Computed values

With PBE, we obtain for WCrO6 (Cmm2) (remark: doubtful) a mean electron mass of 1.02 m_e.
Calculations on NiAgCu2 (P2_1/m) (ε_biax = -1% in the (010) plane) with r2SCAN yield a density of states within about 0.2 eV of the Fermi level of 0.474 states/eV per atom.
With PBE, we obtain for platinum dialuminide (I4/mmm) (with the lattice vectors of CoAl2) a density of states within about 0.2 eV of the Fermi level of 0.365 states/eV per atom, a mean Fermi velocity of 6.237 10⁵ m/s, an elastic constant C11 of 244.1 GPa, an elastic constant C12 of 295.5 GPa, an elastic constant C13 of 324.1 GPa and an elastic constant C33 of 169.1 GPa.
With MACE-MPA-0 (machine-learned potential), we obtain for Na2Hf3Cl8 (R3m) (ε_biax = +3% in the (11-20) plane) an energy relative to the unstrained cell of 7.256 meV/atom and a mean in-plane stress, positive in tension of 1.472 GPa.
Calculations on rock-salt rubidium chloride (at a pressure of 3 GPa) with LDA yield a theoretical smallest direct gap of 5.224 eV. Experimentally, RbCl (Fm-3m) at ambient pressure has a band gap of 8.29 eV.
Calculations on half-Heusler MgCuBi (ε_biax = +1.5% in the (110) plane) with revPBE yield a density of states within about 0.2 eV of the Fermi level of 0.200 states/eV per atom and a mean Fermi velocity of 7.516 10⁵ m/s.
Calculations on GaAlO3 (R3c) (ε_biax = -0.75% in the (10-10) plane) with PBEsol yield an energy relative to the unstrained cell of 1.539 meV/atom and a mean in-plane stress, positive in tension of -3.280 GPa.
With SevenNet-l3i5 (machine-learned potential), we obtain for HfNb2VO8 (Cmmm) (ε_[001] = +1.6%, uniaxial) an energy relative to the unstrained cell of 2.539 meV/atom and a uniaxial stress, positive in tension of 4.207 GPa.